Calculated properties

Crystal & Symmetry & Method & Calculated band gap Eg [eV] \\
\hline
rock-salt iron mononitride & - & r2SCAN & 0.0 \\
Tl₃OI & Pm3̄m, cubic & HSE06 & 0.0 \\